Calculated properties

Task: estimate the optB88-vdW//rev-vdW-DF2 result for the bond scission of adsorbed BH2Cl that gives BHCl* and H* on iridium (111) (remark: not checked against measurements).
Answer: reaction energy relative to isolated adsorbed species, without coadsorbate interactions -0.05 eV

Q: What does HISS give for vacant O site near the boundary between Al2O3 and GaN(0001) (N-face (000-1) GaN/a-Al2O3 interface 2, site 1.7 Å into the Al2O3, bonded to 3 Al, E_F = E_VBM of GaN, μ from O2 molecules) (remark: one site in one model; the defect moves or rebonds away from this site; not checked against measurements)?
A: The E_f (q = 0) is 6.43 eV.

Q: What does HSE06 on r2SCAN geometries give for an In atom (bonded to 6 O; 3.85 Å from the defect) at interstitial H (charge +1; as a hydroxyl; nearest metals In at 2.5 Å, In at 2.6 Å, In at 2.8 Å, In at 2.9 Å and In at 2.9 Å) in amorphous ternary oxide containing indium and gallium in a mole ratio of 3 to 1 (remark: such values missed their lab check, which had only other elements; a learned potential made the glass)?
A: The ¹¹⁵In quadrupolar coupling constant C_Q is 170 MHz.

Task: estimate the DD-RSH-CAM result for Cl on O's site in B-Nb2O5 (space group C2/c) (on the 8f site with 2 Nb neighbours at a mean 1.94 Å) (remark: a lower state may be missing; this method missed its lab check).
Answer: charge-state transition level (+/0) referenced to the VBM 4.07 eV, charge-state transition level (+/0) under the CBM 0.89 eV, charge-state transition level (0/−) referenced to the VBM 4.62 eV and charge-state transition level (0/−) under the CBM 0.34 eV

Q: What does r2SCAN + Landauer transport give for C_i at the asymmetric 31° (-5 -3 4)/(-3 2 1) GB in θ-CuAl2 (rank 86 among 95 sites, lowest MLIP energy first, solute density 0.91 nm⁻²) (remark: this method missed its lab check on pure metals' clean boundaries)?
A: The segregation-induced change in GB specific resistance is 0.085 fΩ m², the ASR (area-specific resistance) is 1.08 fΩ m², the electron reflection coefficient R (mean), (-5 -3 4) side incidence is 51.4 %, the electron reflection coefficient R (mean), (-3 2 1) side incidence is 49.9 % and the conductance per area from the Landauer formula is 0.4673 ×10¹⁵ S/m².

Task: estimate the RPBE result for ScGe (space group Cmcm) (remark: not checked against measurements).
Answer: a-axis Drude plasma energy squared 4.65 eV², squared Drude plasma frequency (ħω_p)² along b 8.42 eV² and c-axis Drude plasma energy squared 29.2 eV²

Task: estimate the HSE06 on r2SCAN geometries result for an O atom (bonded to 1 In, 1 Ga and 1 Zn; to 2 In, 1 Ga and 1 Zn without the defect; 2.98 Å from the defect) at an O vacancy (charge 0; the missing O was bonded to 1 In, 1 Ga and 2 Zn; nearest metals Zn at 2.1 Å, Ga at 2.2 Å, In at 2.3 Å, Zn at 2.4 Å and Zn at 3.0 Å) in low-density a-InGaZnO4 model with ρ = 4.75 g·cm⁻³ (remark: such values missed their lab check; a learned potential made the glass; the sign means little, as η is near 1).
Answer: C_Q(¹⁷O) 3.86 MHz

Q: What does ωB97M-V/SMD//B3LYP-D4 with no outer waters give for the [MoO2Cl(OH)2]²⁻ anion in water (trigonal bipyramidal, doublet)?
A: The Mo–Cl Wiberg BO is 0.36, the min. WBI(Mo=O) is 1.47, the greatest Wiberg BO of any Mo–oxo bond is 1.48 and the Wiberg bond index (WBI) between Mo and the hydroxo ligand is 0.59.

Task: estimate the rev-vdW-DF2 result for H2 adsorbed on Si-terminated C54-TiSi2(111) precovered with 8.8 Si per nm² (1.36 nm² cell).
Answer: net atoms-in-molecules (AIM) charge of the adsorbate -0.01 e, ΔΦ_ads -0.01 eV and largest harmonic frequency of the adsorbed species 4271 cm-1

Q: What does transition-state theory on optB88-vdW//r2SCAN+rVV10 give for the reaction [C4H7O2]* + Hf(NMe2)4 → NMe2* + [C4H7O2]Hf(NMe2)3 (Hf(NMe2)4 = tetrakis(dimethylamido)hafnium) at a full inhibitor layer of butanoic acid (bound by nPrCOOH + OH* → C4H7O2* + H2O; 3.4 per nm²), less one molecule per cell, on a-SiO2 with a surface OH coverage of 4.1 per nm² (1.45 nm² surface unit cell, gas-phase pressure of 10 Pa) (remark: not checked against measurements; a higher saddle may lie on the way; an unconfirmed saddle; one patch of a glass that a learned potential made; the slab has a lower form; with estimated vibrations)?
A: The log10 k_fwd (k_fwd in s⁻¹, adsorbed reactant) at 250 °C is 1.2.

Q: What does ωB97M-V//ωB97X-D3(BJ) give for the gas-phase dissociation GeCl3(NEtMe) → GeCl3 + NEtMe (remark: not checked against measurements)?
A: The bond dissociation energy at 0 K is 3.03 eV.

Q: What does rev-vdW-DF2 give for the reaction cyclo[CH(SiCl)CHCHCHCH]* → cyclo[CH(Si)CHCHCHCH]* + Cl* on Ni/Si-terminated NiSi(010) (axes b < a < c) (remark: not checked against measurements)?
A: The reaction energy relative to isolated adsorbed species, without coadsorbate interactions is 0.42 eV.

Q: What does r2SCAN+rVV10 give for SiF4 on the Ge(100)-(2×1):H surface, one H on every dimer atom (molecular adsorption, coverage 0.78 nm⁻²) (remark: not checked against measurements)?
A: The adsorption energy (negative if bound) is -0.26 eV.

Task: estimate the PBEsol + Landauer transport result for the interface between two L1_2-Al3Sc(111) slabs with 11.5 interfacial C atoms per nm² (bottom-to-top order, close-packed directions parallel, both leads aligned) (remark: the same calculation in r2SCAN missed its lab check on sharp joins of pure metals; an idealized interface).
Answer: ASR (area-specific resistance) 2.84 fΩ m², mean electron reflectance 60.6 % and conductance per area from the Landauer formula 0.2132 ×10¹⁵ S/m²

Q: What does PBEsol give for P42/nmc tetragonal HfO2, Er on 6.25% of cation sites, compensating O vacancies on 1.56% of O sites (cell and ions relaxed to zero stress, single Hf30Er2O63 SQS cell) (remark: not checked against measurements)?
A: The shortest lattice parameter of the pseudocubic cell is 5.061 angstrom, the b_pc (a_pc ≤ b_pc ≤ c_pc) is 5.068 angstrom and the longest pseudocubic lattice parameter is 5.145 angstrom.

Q: What does optB86b-vdW on r2SCAN geometries give for Zr solute in NiAl (space group Pm-3m) (element-rich limits at μ_i = μ_i(pure element) or where a vacancy formation energy reaches zero, other compounds neglected) (remark: the same calculation in r2SCAN missed its lab check; this route is in doubt)?
A: The equilibrium E_a for Ni-vacancy-assisted diffusion from the ground-state site, Ni-rich is 6.37 eV, the equilibrium activation energy for diffusion by the Al vacancy mechanism, relative to its most stable site (Ni-rich limit) is 2.30 eV, the equilibrium activation energy for diffusion by the Ni vacancy mechanism, relative to its most stable site (Al-rich limit) is 3.18 eV and the equilibrium E_a for Al-vacancy-assisted diffusion from the ground-state site, Al-rich is 3.37 eV.

Task: estimate the B3LYP-D4/C-PCM result for the third transition state in the aqueous cleavage of the Si-N bond of Si(NH2)2(OH)-NHSiH3 (a cluster model of silicon nitride) by water (helped by acetic acid) (3 further explicit waters, etchant at 1 mol/L, associative path; at this point: 2 H transfers).
Answer: silicon–nitrogen separation along the bond to the leaving group 1.738 angstrom and abs(ν_imag) 541 cm-1

Q: What does transition-state theory on HSE06-D3(BJ)//r2SCAN+rVV10 give for the reaction GeH4(g) → GeH3* + H* (dissociative adsorption) at the two atoms of one dimer (bare Si and bare Si) on clean 2×1-reconstructed Si(001) surface with one Ge impurity just beneath the reaction site (surface cell area 2.36 nm²) (remark: r2SCAN+rVV10 missed its lab check on barriers)?
A: The base-10 logarithm of the rate constant (s⁻¹) at 800 °C, with the adsorbed state as the initial state is 10.6 and the base-10 logarithm of the rate constant (s⁻¹) at 1000 °C, with the adsorbed state as the initial state is 10.9.

Task: estimate the ωB97M-V//ωB97X-D3(BJ) result for O⁻ formation from gas-phase TaOCl⁻ by neutral loss of TaCl (remark: not checked against measurements; a ground state's spin is unsure).
Answer: ΔE of dissociation at 0 K 8.13 eV

Q: What does r2SCAN+rVV10 give for a w-ZnO(0001) capacitor (Pt(111) electrodes, shorted, V = 0) (8 cation monolayers numbered in the direction of the polarization, single-domain state, abrupt contacts to face-centred cubic Pt strained onto the film) (remark: not checked against measurements)?
A: The mean QTAIM charge of the cations in cation plane 7 is 1.27 e and the mean QTAIM charge of the cations in cation plane 8 is 1.14 e.

Task: estimate the r2SCAN+rVV10 result for the band of the antisymmetric C-H stretch of CH3 bonded to Si (6 modes per cell) at the reacting site after the step Si-H* + SiMe3(NMe2) → Si-SiMe3* + HNMe2 on (2×1)-reconstructed Si(100) surface with each dimer atom capped by a single H (1.2 nm² supercell) (remark: the product may have lower forms).
Answer: intensity-weighted average harmonic wavenumber 3096 cm-1, anharmonic frequency (Morse estimate) 2967 cm-1 and harmonic vibrational frequency upon H-to-D isotopic substitution 2290 cm-1

Task: estimate the r2SCAN result for interstitial H2 in a-InGaZnO with In:Ga:Zn = 2:1:2 (void-adjacent sites (mean), Fermi energy at the CB minimum, w.r.t. H2 gas) (remark: a learned potential made the glass; not checked against measurements).
Answer: E_f(intact H2, q = 0) 0.16 eV

Task: estimate the transition-state theory on optB88-vdW//r2SCAN+rVV10 result for the reaction Ru(EtCp)2 → C14H17Ru* + H* (by C-H scission; Ru(EtCp)2 = bis(ethylcyclopentadienyl)ruthenium) at a full inhibitor layer of pentanenitrile (bound by BuCN → C5H8N* + ½ H2; 2.5 per nm²) on clean (0001) surface of ruthenium (1.57 nm² surface unit cell, gas-phase pressure of 10 Pa) (remark: not checked against measurements; an unconfirmed saddle; with estimated vibrations).
Answer: Arrhenius activation energy for reaction from the adsorbed state (250 °C) 0.75 eV, log10 k_fwd (k_fwd in s⁻¹, adsorbed reactant) at 250 °C 5.6, log10 of the rate constant of the reverse reaction in s⁻¹ at 250 °C 10.3 and decadic logarithm of the reaction probability per incident molecule at 250 °C -3.5

Task: estimate the RPBE + transition-state theory with a kT/h prefactor result for a Si dangling bond (backed by three Si, a centre of the Pb family) near the interface of SiO2 on Si(110) (0.7 Å into the Si from interface 2, total charge 0, reaction: Si• + HF → Si-F + H) (remark: one path at one site in one model; the released atom ends up bonded, not free; an end point may not be fully relaxed; more than one step, with one saddle converged; not checked against measurements).
Answer: log10 k_r (s⁻¹, ZPE-corrected, T = 125 °C) 2.5 and log10 k_r (s⁻¹, ZPE-corrected, T = 400 °C) 7.0